Relaxed structures from a DFT study of P on Sb's site at the Ga core of the 30° Shockley partial in GaSb (F-43m)

They can include metastable forms and reference structures, such as a clean host or a free molecule. Learned potentials proposed many of the starting structures, and made any amorphous part.

The defect in the dipole's cell (Ga288PSb287, charge +1), relaxed in r2SCAN:
576
Lattice="23.1983 -21.2788 1.0439 21.9976 21.2788 -0.9209 0 0 17.3492" pbc="T T T"
Sb 13.515 10.182 -0.391
Ga 16.041 11.056 -0.252
Ga 31.078 11.062 -0.313
Sb 18.605 6.639 -0.199
Sb 26.132 6.623 -0.164
Ga 21.117 7.512 -0.165
Ga 28.628 7.502 -0.218
Sb 21.086 10.168 -0.18
Sb 28.594 10.154 -0.227
Ga 23.593 11.046 -0.175
Sb 16.068 13.722 -0.222
Ga 26.093 14.587 -0.168
Sb 23.716 3.084 -0.079
Ga 18.675 3.985 -0.127
Ga 26.211 3.97 -0.105
Sb 23.592 13.704 -0.137
Ga 18.591 14.597 -0.149
Sb 26.119 17.244 -0.088
Sb 18.656 17.256 -0.059
Ga 21.177 18.154 -0.032
Sb 14.019 -0.481 0.149
Ga 23.831 0.431 0.051
Ga 16.463 0.451 0.058
Ga 14.038 -3.144 0.305
Ga 29.071 -3.094 0.265
Sb 31.692 -7.499 0.431
Sb 34.221 -3.874 0.425
Ga 11.611 -6.827 0.502
Ga 34.209 -6.562 0.533
Sb 11.628 -4.214 0.508
Sb 9.08 -7.585 0.638
Ga 6.607 -3.132 0.77
Ga 36.747 -3.001 0.929
Sb 6.648 -0.453 0.932
Ga 4.211 0.481 1.046
Sb 44.593 -0.457 1.181
Ga 42.117 0.447 1.247
Sb 4.561 3.122 1.305
Sb 36.908 -0.337 1.395
Ga 7.119 3.99 1.373
Sb 7.178 6.652 1.478
Ga 37.108 3.993 1.662
Sb 37.316 6.647 1.668
Ga 9.715 7.502 1.691
Sb 12.36 3.046 1.83
Ga 32.366 7.569 1.797
Sb 32.343 10.205 1.828
Ga 12.256 11.099 1.75
P 34.833 3.245 1.867
Ga 14.867 3.977 1.948
Sb 14.811 6.637 1.861
Sb 29.894 6.631 1.937
Sb 17.31 10.179 1.931
Ga 27.342 11.036 1.949
Sb 10.366 -0.674 2.003
Ga 29.952 3.973 2.009
Sb 22.375 6.626 2.013
Ga 17.329 7.518 1.954
Ga 24.877 7.503 2.005
Sb 24.843 10.158 1.991
Ga 19.826 11.054 1.985
Sb 19.839 13.713 2.024
Sb 27.332 13.688 1.982
Ga 22.349 14.596 2.042
Sb 32.573 -0.378 2.118
Sb 19.946 3.093 2.067
Sb 27.467 3.086 2.069
Ga 22.45 3.971 2.078
Sb 22.4 17.255 2.132
Ga 24.906 18.152 2.109
Sb 25.131 -0.456 2.21
Ga 20.099 0.443 2.242
Ga 27.623 0.432 2.166
Ga 22.756 -17.264 2.349
Sb 17.611 -0.448 2.288
Ga 12.735 0.438 2.262
Sb 20.25 -18.167 2.387
Sb 22.831 -14.608 2.433
Ga 25.344 -13.721 2.442
Ga 22.827 -6.648 2.441
Sb 22.77 -3.991 2.37
Ga 17.756 -3.103 2.396
Ga 25.274 -3.109 2.374
Ga 17.819 -13.745 2.501
Sb 17.837 -11.085 2.525
Sb 25.372 -11.062 2.474
Ga 20.338 -10.193 2.476
Ga 27.889 -10.177 2.52
Sb 20.324 -7.534 2.458
Sb 27.888 -7.515 2.493
Ga 15.316 -6.661 2.538
Sb 15.274 -4.006 2.483
Sb 30.376 -3.951 2.475
Ga 32.891 -3.009 2.524
Ga 30.406 -6.617 2.573
Ga 10.337 -3.263 2.614
Ga 34.818 0.93 2.595
Sb 32.941 -11.095 2.684
Ga 12.851 -10.22 2.664
Sb 12.836 -7.578 2.695
Sb 35.477 -7.498 2.735
Ga 7.827 -6.718 2.826
Sb 7.842 -4.074 2.885
Ga 38.006 -6.64 2.973
Ga 8.109 0.453 2.993
Sb 38.056 -3.974 3.06
Ga 40.607 -3.124 3.16
Sb 3.046 -0.458 3.218
Ga 0.572 0.456 3.286
Sb 40.878 -0.469 3.396
Ga 38.408 0.393 3.499
Sb 8.429 3.069 3.528
Sb 38.478 3.083 3.726
Ga 33.725 4.119 3.84
Ga 36.11 7.565 3.848
Ga 10.998 3.886 3.922
Sb 10.994 6.577 3.892
Sb 33.607 6.738 3.95
Sb 13.516 10.182 3.948
Ga 13.514 7.502 4.003
Ga 31.096 11.051 4.023
Sb 31.265 3.095 4.128
Sb 18.599 6.632 4.14
Ga 28.639 7.515 4.108
Sb 28.6 10.166 4.107
Ga 16.037 11.067 4.085
Sb 16.055 13.736 4.115
Sb 16.153 3.092 4.161
Ga 18.668 3.975 4.215
Ga 26.212 3.969 4.232
Sb 26.145 6.625 4.169
Ga 21.111 7.509 4.174
Sb 21.086 10.167 4.156
Ga 23.594 11.048 4.163
Sb 23.603 13.708 4.198
Ga 18.58 14.599 4.195
Ga 26.108 14.593 4.169
Sb 26.156 17.254 4.246
Ga 31.284 0.418 4.287
Sb 23.719 3.088 4.258
Sb 18.634 17.258 4.292
Ga 21.153 18.153 4.313
Sb 28.816 -0.452 4.384
Sb 21.396 -0.449 4.396
Ga 16.294 0.446 4.427
Ga 23.884 0.436 4.373
Sb 23.989 -18.16 4.512
Ga 26.513 -17.26 4.525
Ga 21.513 -3.103 4.529
Sb 13.793 -0.475 4.544
Ga 18.973 -17.273 4.552
Sb 26.593 -14.603 4.615
Ga 21.576 -13.727 4.608
Sb 21.597 -11.068 4.641
Ga 24.104 -10.183 4.638
Sb 24.091 -7.526 4.619
Ga 19.078 -6.645 4.628
Ga 26.603 -6.648 4.645
Sb 19.021 -3.991 4.562
Sb 26.55 -3.992 4.565
Ga 14.011 -3.125 4.646
Ga 29.058 -3.096 4.605
Sb 19.074 -14.617 4.65
Ga 29.118 -13.723 4.68
Sb 29.156 -11.058 4.702
Ga 16.606 -10.183 4.703
Sb 16.585 -7.534 4.691
Sb 14.121 -11.083 4.799
Ga 31.682 -10.175 4.824
Sb 31.699 -7.497 4.767
Ga 11.548 -6.652 4.849
Sb 34.25 -3.878 4.761
Ga 34.219 -6.564 4.864
Sb 11.523 -3.981 4.861
Sb 9.074 -7.579 4.979
Ga 6.669 -3.146 5.102
Ga 34.906 0.759 5.124
Ga 36.812 -3.079 5.243
Sb 6.914 -0.478 5.21
Ga 4.414 0.453 5.336
Sb 44.5 -0.456 5.552
Ga 42.018 0.449 5.633
Sb 4.589 3.111 5.631
Sb 37.158 -0.459 5.674
Ga 7.133 3.982 5.692
Sb 7.189 6.647 5.803
Ga 37.348 4.067 5.934
Sb 37.364 6.703 5.996
Ga 9.721 7.502 6.021
Sb 34.874 3.235 6.051
Ga 12.254 11.101 6.088
Sb 12.32 3.027 6.188
Sb 14.798 6.621 6.204
Ga 32.371 7.537 6.165
Sb 32.35 10.182 6.174
Ga 14.848 3.954 6.294
Ga 29.983 3.984 6.285
Sb 22.379 6.626 6.348
Sb 29.887 6.635 6.271
Ga 17.319 7.509 6.292
Ga 24.882 7.502 6.336
Sb 17.306 10.172 6.264
Sb 24.842 10.156 6.327
Ga 19.824 11.047 6.321
Ga 27.342 11.03 6.288
Sb 27.327 13.681 6.327
Sb 32.765 -0.36 6.381
Sb 19.952 3.094 6.402
Sb 27.489 3.09 6.395
Ga 22.453 3.971 6.415
Sb 19.842 13.707 6.356
Ga 22.353 14.594 6.374
Ga 24.916 18.156 6.431
Ga 20.126 0.443 6.538
Ga 27.588 0.436 6.546
Sb 22.409 17.253 6.457
Sb 17.645 -0.454 6.559
Sb 25.106 -0.454 6.575
Sb 20.213 -18.163 6.713
Ga 22.729 -17.265 6.683
Sb 22.772 -3.986 6.713
Ga 17.758 -3.107 6.719
Ga 25.275 -3.106 6.714
Sb 22.821 -14.609 6.771
Ga 17.854 -13.7 6.833
Ga 25.333 -13.717 6.781
Sb 25.369 -11.058 6.811
Ga 20.355 -10.173 6.816
Sb 20.331 -7.52 6.801
Sb 27.891 -7.513 6.828
Ga 22.832 -6.641 6.782
Sb 15.277 -4.013 6.801
Sb 30.385 -3.949 6.805
Ga 32.9 -2.998 6.841
Ga 12.569 0.422 6.763
Sb 17.858 -11.052 6.865
Ga 27.887 -10.175 6.859
Ga 15.322 -6.667 6.862
Ga 30.411 -6.616 6.906
Sb 32.942 -11.097 7.019
Ga 12.851 -10.226 6.966
Sb 12.839 -7.586 6.96
Sb 35.471 -7.498 7.077
Ga 10.307 -3.259 7.14
Ga 7.821 -6.729 7.172
Ga 37.999 -6.647 7.329
Sb 7.818 -4.088 7.26
Sb 38.042 -3.982 7.437
Ga 40.583 -3.114 7.513
Sb 3.101 -0.451 7.478
Ga 7.936 0.478 7.499
Ga 0.623 0.457 7.561
Sb 10.29 -0.667 7.752
Sb 40.749 -0.45 7.793
Ga 38.256 0.484 7.935
Sb 8.388 3.091 7.886
Sb 38.503 3.141 8.101
Sb 10.982 6.583 8.234
Ga 36.116 7.567 8.187
Ga 10.974 3.897 8.272
Ga 33.646 4.022 8.301
Sb 33.631 6.672 8.313
Ga 13.507 7.503 8.341
Sb 13.514 10.182 8.284
Sb 28.597 10.151 8.445
Ga 31.087 11.044 8.355
Ga 16.04 11.055 8.423
Ga 31.426 0.478 8.539
Sb 16.173 3.089 8.497
Sb 31.186 3.121 8.484
Sb 18.606 6.641 8.476
Sb 26.137 6.622 8.507
Ga 21.118 7.512 8.51
Ga 28.633 7.499 8.452
Sb 21.086 10.168 8.495
Ga 23.594 11.045 8.501
Sb 16.067 13.72 8.451
Sb 23.592 13.703 8.538
Ga 18.59 14.596 8.526
Ga 26.093 14.586 8.508
Sb 23.726 3.086 8.592
Ga 18.678 3.986 8.551
Ga 26.225 3.969 8.561
Sb 26.118 17.243 8.588
Sb 18.655 17.256 8.616
Ga 21.176 18.154 8.642
Sb 21.345 -0.448 8.746
Sb 28.928 -0.443 8.683
Ga 23.837 0.432 8.724
Ga 16.463 0.45 8.733
Sb 23.993 -18.159 8.833
Ga 26.518 -17.263 8.846
Sb 14.019 -0.482 8.825
Ga 19.009 -17.268 8.919
Sb 26.596 -14.606 8.942
Ga 21.578 -13.723 8.95
Sb 19.007 -3.986 8.901
Sb 26.56 -3.983 8.9
Ga 21.501 -3.101 8.867
Ga 29.072 -3.093 8.936
Sb 19.076 -14.61 8.99
Ga 29.123 -13.734 9.009
Sb 21.604 -11.065 8.98
Sb 29.156 -11.067 9.037
Ga 16.596 -10.183 9.043
Ga 24.11 -10.179 8.978
Sb 16.57 -7.531 9.033
Sb 24.1 -7.522 8.956
Ga 19.065 -6.641 8.968
Ga 26.611 -6.641 8.981
Ga 14.038 -3.145 8.979
Sb 14.099 -11.063 9.137
Sb 31.692 -7.501 9.106
Sb 34.226 -3.874 9.1
Ga 31.68 -10.18 9.16
Ga 11.612 -6.83 9.177
Ga 34.209 -6.561 9.205
Sb 11.628 -4.215 9.183
Sb 9.084 -7.598 9.311
Ga 6.608 -3.135 9.447
Ga 36.769 -3.035 9.602
Sb 6.647 -0.455 9.608
Ga 4.21 0.48 9.719
Sb 44.587 -0.457 9.853
Ga 42.109 0.446 9.918
Sb 4.554 3.123 9.979
Ga 7.113 3.99 10.048
Sb 36.927 -0.39 10.084
Sb 7.176 6.652 10.153
Ga 37.313 4.057 10.311
Sb 37.356 6.695 10.342
Ga 9.713 7.501 10.365
Ga 12.254 11.099 10.425
Sb 12.359 3.046 10.505
Sb 34.83 3.226 10.522
Sb 14.81 6.637 10.536
Ga 32.367 7.558 10.486
Sb 32.347 10.197 10.507
Ga 14.867 3.977 10.623
Sb 29.893 6.632 10.614
Ga 17.329 7.519 10.629
Sb 17.309 10.18 10.607
Ga 27.347 11.032 10.624
Sb 10.365 -0.675 10.679
Sb 19.955 3.095 10.742
Sb 27.475 3.087 10.742
Ga 29.96 3.977 10.684
Sb 22.379 6.625 10.688
Ga 24.883 7.5 10.679
Sb 24.847 10.155 10.666
Ga 19.825 11.054 10.66
Sb 19.838 13.713 10.699
Sb 27.334 13.684 10.657
Ga 22.349 14.596 10.717
Sb 32.527 -0.435 10.801
Ga 27.634 0.433 10.837
Ga 22.463 3.971 10.753
Sb 22.398 17.255 10.807
Ga 24.905 18.152 10.783
Sb 25.139 -0.453 10.883
Ga 12.734 0.438 10.937
Ga 20.102 0.444 10.916
Ga 22.758 -17.266 11.024
Sb 22.774 -3.985 11.044
Ga 25.277 -3.106 11.047
Sb 17.613 -0.447 10.963
Sb 20.255 -18.167 11.062
Sb 22.83 -14.61 11.108
Ga 25.341 -13.725 11.116
Sb 25.369 -11.066 11.149
Sb 20.332 -7.521 11.132
Ga 22.834 -6.64 11.115
Sb 30.356 -3.978 11.149
Ga 17.758 -3.102 11.071
Ga 17.849 -13.707 11.175
Sb 17.855 -11.057 11.2
Ga 20.353 -10.175 11.15
Ga 27.884 -10.186 11.194
Sb 27.879 -7.526 11.167
Ga 15.316 -6.661 11.213
Ga 30.394 -6.638 11.248
Sb 15.275 -4.006 11.158
Ga 32.865 -3.052 11.2
Ga 12.854 -10.223 11.341
Ga 10.337 -3.265 11.289
Sb 32.939 -11.097 11.358
Sb 12.837 -7.58 11.37
Sb 35.475 -7.5 11.41
Ga 34.81 0.713 11.353
Ga 7.832 -6.729 11.5
Sb 7.844 -4.082 11.559
Ga 38.007 -6.654 11.653
Sb 38.062 -3.992 11.743
Ga 8.108 0.454 11.667
Ga 40.609 -3.127 11.837
Sb 3.044 -0.458 11.891
Ga 0.57 0.456 11.958
Sb 40.884 -0.472 12.075
Ga 38.416 0.393 12.182
Sb 8.427 3.07 12.201
Sb 38.531 3.083 12.423
Ga 36.116 7.556 12.533
Ga 10.996 3.886 12.596
Sb 10.993 6.577 12.567
Sb 13.515 10.183 12.623
Ga 33.635 4.156 12.717
Sb 33.597 6.764 12.668
Ga 13.514 7.503 12.678
Ga 31.103 11.037 12.709
Sb 16.155 3.091 12.834
Sb 31.216 3.084 12.84
Sb 18.6 6.632 12.814
Sb 26.148 6.622 12.847
Ga 21.112 7.508 12.848
Ga 28.643 7.511 12.791
Sb 21.087 10.167 12.83
Sb 28.603 10.163 12.786
Ga 23.595 11.047 12.836
Ga 16.036 11.066 12.764
Sb 16.055 13.735 12.798
Ga 26.108 14.592 12.842
Sb 23.733 3.089 12.937
Ga 18.671 3.975 12.888
Ga 26.232 3.967 12.917
Sb 23.604 13.707 12.872
Ga 18.58 14.598 12.871
Sb 26.156 17.253 12.919
Ga 23.888 0.436 13.046
Ga 31.279 0.403 12.981
Sb 18.634 17.257 12.97
Ga 21.153 18.153 12.989
Sb 28.809 -0.458 13.063
Sb 21.399 -0.448 13.07
Ga 16.295 0.446 13.102
Sb 23.982 -18.159 13.193
Ga 26.508 -17.261 13.203
Sb 19.022 -3.99 13.237
Sb 26.545 -3.995 13.24
Ga 21.514 -3.102 13.204
Sb 13.793 -0.476 13.219
Ga 19.012 -17.273 13.25
Sb 19.081 -14.615 13.326
Sb 26.591 -14.605 13.29
Ga 21.58 -13.724 13.285
Sb 21.599 -11.066 13.317
Ga 24.106 -10.184 13.314
Sb 24.09 -7.527 13.294
Ga 26.601 -6.651 13.321
Ga 19.079 -6.644 13.303
Ga 14.011 -3.126 13.321
Ga 29.051 -3.103 13.28
Ga 29.116 -13.724 13.355
Sb 29.155 -11.06 13.378
Ga 16.607 -10.182 13.38
Sb 16.585 -7.533 13.367
Sb 31.697 -7.501 13.442
Sb 34.246 -3.88 13.438
Sb 14.122 -11.089 13.476
Ga 31.681 -10.178 13.499
Ga 11.549 -6.654 13.524
Ga 34.217 -6.565 13.54
Sb 11.523 -3.983 13.536
Sb 9.077 -7.589 13.657
Ga 6.669 -3.147 13.773
Ga 36.814 -3.082 13.917
Sb 6.914 -0.479 13.883
Ga 34.9 0.711 13.869
Ga 4.413 0.453 14.009
Sb 44.506 -0.456 14.226
Ga 42.027 0.45 14.309
Sb 4.59 3.111 14.306
Sb 37.181 -0.466 14.366
Ga 7.133 3.982 14.367
Sb 7.189 6.647 14.478
Ga 37.335 4.05 14.609
Sb 37.361 6.689 14.68
Ga 9.722 7.502 14.696
Sb 34.872 3.187 14.839
Ga 12.255 11.102 14.763
Sb 12.321 3.028 14.861
Sb 14.798 6.621 14.878
Ga 32.372 7.535 14.885
Sb 17.307 10.171 14.94
Sb 32.35 10.181 14.875
Ga 14.848 3.954 14.967
Ga 29.991 3.981 15.01
Sb 22.379 6.626 15.023
Sb 29.888 6.633 14.959
Ga 17.32 7.508 14.966
Ga 24.881 7.502 15.012
Sb 24.842 10.156 15.002
Ga 19.825 11.046 14.996
Ga 27.341 11.03 14.964
Sb 19.843 13.706 15.031
Sb 27.327 13.681 15.001
Ga 22.354 14.594 15.048
Sb 32.743 -0.381 15.085
Sb 19.953 3.093 15.076
Sb 27.495 3.089 15.098
Ga 22.455 3.971 15.088
Sb 22.41 17.253 15.132
Ga 24.917 18.157 15.106
Sb 17.646 -0.454 15.233
Ga 20.127 0.442 15.212
Ga 27.581 0.434 15.224
Sb 25.101 -0.456 15.251
Sb 20.214 -18.163 15.422
Ga 22.729 -17.265 15.375
Sb 22.821 -14.609 15.449
Sb 22.771 -3.987 15.389
Ga 17.758 -3.108 15.394
Ga 25.273 -3.108 15.39
Ga 12.569 0.423 15.437
Ga 17.849 -13.708 15.507
Ga 25.333 -13.718 15.458
Sb 17.855 -11.058 15.541
Sb 25.367 -11.06 15.487
Ga 20.352 -10.177 15.491
Ga 27.885 -10.178 15.534
Sb 20.329 -7.523 15.477
Sb 27.887 -7.517 15.504
Ga 15.322 -6.668 15.538
Ga 22.83 -6.643 15.458
Sb 15.277 -4.013 15.477
Sb 30.375 -3.959 15.48
Ga 32.887 -3.015 15.519
Ga 12.851 -10.228 15.642
Sb 12.839 -7.587 15.635
Ga 30.406 -6.624 15.581
Sb 32.942 -11.096 15.695
Sb 35.471 -7.496 15.753
Ga 7.821 -6.727 15.844
Ga 10.307 -3.259 15.814
Sb 7.818 -4.087 15.933
Ga 37.997 -6.639 16.01
Sb 38.035 -3.971 16.122
Ga 40.581 -3.113 16.19
Sb 3.103 -0.451 16.153
Ga 0.627 0.458 16.238
Ga 7.936 0.479 16.172
Sb 10.29 -0.666 16.425
Sb 40.767 -0.45 16.47
Ga 38.282 0.486 16.614
Sb 8.39 3.091 16.559
Sb 38.444 3.143 16.811
Ga 10.976 3.897 16.946
Sb 10.983 6.584 16.908
Ga 36.105 7.564 16.868
Sb 33.645 6.615 17.017
Ga 13.508 7.503 17.016
Ga 31.403 0.47 17.231
Sb 16.172 3.089 17.17
Sb 31.234 3.114 17.2
Ga 33.746 3.939 17.188
Sb 21.341 -0.45 17.421
Sb 28.913 -0.447 17.362
Sb 24.001 -18.16 17.515
Ga 26.524 -17.262 17.524
Ga 21.499 -3.104 17.543
Ga 18.966 -17.269 17.618
Sb 26.598 -14.606 17.618
Ga 21.573 -13.726 17.627
Sb 24.098 -7.524 17.632
Ga 19.062 -6.645 17.643
Sb 19.005 -3.989 17.577
Sb 26.559 -3.985 17.577
Sb 19.069 -14.614 17.667
Ga 29.125 -13.733 17.685
Sb 21.6 -11.068 17.656
Sb 29.157 -11.065 17.712
Ga 16.593 -10.189 17.718
Ga 24.107 -10.182 17.654
Sb 16.568 -7.536 17.709
Ga 26.609 -6.642 17.657
Sb 14.096 -11.067 17.813
Ga 31.681 -10.178 17.836
